DFT-HSE06 run on MgPb2S3 (Immm), (100) face, 7.9 Å slab finished: computed energy band gap = 2.34 eV
SevenNet-0 (machine-learned potential) run on CaGeO3 wollastonite, point defect Sr_Ca (site 3 of 3), 1 in every 6 substituted finished: ΔE_sub = 0.16 eV
PET-OMAD-S (machine-learned potential) run on chalcopyrite CuGaSe2 (I-42d), Si substituting for Ga, 1 in 8 finished: ΔE_sub = 1.24 eV
DFT-r2SCAN run on Fe3B4 (Immm), (010) surface, 5.9 Å film finished: work function φ = 5.26 eV
DFT-r2SCAN run on BiPd14Pt (Amm2), neutral point defect V_Pd (site 5 of 7), 32-atom simulation cell finished: avg. 1NN radial relaxation around the defect (+ outward, − inward) = -0.039 Å, largest displacement of a host atom = 0.059 Å
r²SCAN+rVV10 run on perovskite CrInO3, (100) face, 10.7 Å slab (remark: not the ground state) finished: maximum local spin moment = 2.541 μ_B
TASK run on Sc6Sb3AsSe2 (C2/m), (010) surface, 11.8 Å film finished: D(E) averaged from about 0.2 eV below to about 0.2 eV above EF = 0.456 states/eV per atom
DFT-r2SCAN run on Al5PdY (P4/mmm), point defect Ag_Pd, 1 in every 4 substituted finished: lattice parameter along the a axis = 4.322 Å, c-axis length = 6.887 Å, average distance from the impurity site to the 8 nearest atoms = 2.611 Å, relative change in mean atomic volume = 0.958 %
PET-OMat-S (machine-learned potential) run on Ag6La7NdRh2 (Fmm2) finished: largest normal-mode wavenumber at the simulation cell's Brillouin-zone center = 131.4 cm^-1
DFT-r2SCAN run on CoMoNi (P3m1) (remark: doubtful: it includes the strain energy of another functional's geometry) finished: E_f = 0.29 eV/atom
DFT (LDA) run on C15 ZrMo2 (Fd-3m) finished: reflectance (589 nm) = 66.95 %, n(589 nm) = 4.228, imaginary part of the refractive index at 589 nm = 4.883, n(193 nm) = 0.914, imaginary part of the refractive index at 193 nm = 2.761
rMS-RPBEl run on AlIrLa (Pnma), neutral point defect Al_La, 24-atom cell, chemical potentials of the pure elements (remark: doubtful: it includes the strain energy of another functional's geometry) finished: E_f = 1.18 eV
r²SCAN+D4+SOC run on NaAg2TlSe2 (P-3m1), Br substituting for Se, 1 in 18 (remark: doubtful: it includes the strain energy of another functional's geometry) finished: ΔE_sub = 0.02 eV
DFT-PBEsol run on BNi6Sc2 (Fm-3m), point defect C_B, 1 in every 4 substituted finished: ΔE_sub = 1.00 eV
PET-OMat-S+D3(BJ) (machine-learned potential) run on Cd2Hg3S3Se2 (Imm2), point defect Sb_Se (site 2 of 2), 1 in every 6 substituted finished: ΔE_sub = 1.70 eV
DFT-HSE06 run on Cs2In2As2O (C2/m), (010) surface, 6.5 Å film finished: computed minimum direct band gap = 1.522 eV
rVV10 run on Cu2Te (Cmcm), sheet, 2 layers finished: work function φ = 4.66 eV
DFT-r2SCAN run on NaH3N2C2O3 (P21/m), F substituting for O (site 1 of 3), 1 in 12 finished: ΔE_sub = -0.20 eV
HSE06+D3 run on AuSbS2 (P-1) finished: computed maximum gap around the Fermi energy = 1.934 eV, computed E_LUMO − E_HOMO = 1.934 eV
AM05 run on BY (R-3m), neutral point defect Y_i, 28-atom simulation cell finished: D(E) averaged from about 0.4 eV below to about 0.4 eV above EF = 0.635 states/eV per atom
DFT-PBEsol run on Mo2Se5TeV, point defect W_Mo (next to 4 Se and 2 Te) in a sheet, 1 in every 6 substituted (remark: doubtful: the moment doesn't fit the electron count, so bands are partly filled on this k-mesh) finished: cell spin magnetic moment = 2.785 μ_B, maximum local spin moment = 0.636 μ_B
DFT (LDA) run on C3Ti2V2 (C2/m), (010) face, 7.5 Å slab (remark: doubtful: it includes the strain energy of another functional's geometry) finished: surface energy per unit area = 3.87 J m-2
MS0 run on V2Ir3Zn (P4/mmm), Al substituting for Zn, 1 in 4 finished: D(E) averaged from about 0.4 eV below to about 0.4 eV above EF = 0.794 states/eV per atom
DFT-r2SCAN run on Mo6NbW3 (P21/m) finished: D(E) averaged from about 0.4 eV below to about 0.4 eV above EF = 0.482 states/eV per atom